DFT results

## Cs4LiTiO4 (space group I-4)
PBE results
formation energy: -1.87 eV per atom

## Ba2Ca2SnSbF (space group Cmcm)
r2SCAN results
formation energy: -1.73 eV per atom

## ErZn2Si2 (space group I4/mmm)
r2SCAN results
formation energy: -0.33 eV per atom

## La2Pt2InSnGe2 (space group Pmmn)
r2SCAN results
formation energy: -0.98 eV per atom

## LiCl·H2O (space group Amm2)
r2SCAN results
formation energy: -1.41 eV per atom
experiment: LiCl(H2O)1 (phase not stated): formation enthalpy = -170.31 kcal/mol, or -1.4771 eV/atom (298 K)

## CsSrAl5Ge (space group P4/nmm)
r2SCAN+rVV10 results
formation energy: -0.26 eV per atom

## UAl2 (space group Fd-3m)
r2SCAN results
formation energy: -0.27 eV per atom
experiment: formation enthalpy = -22.2 kcal/mol (298 K)

## TmPdIn (space group P-62m)
r2SCAN results
formation energy: -0.90 eV per atom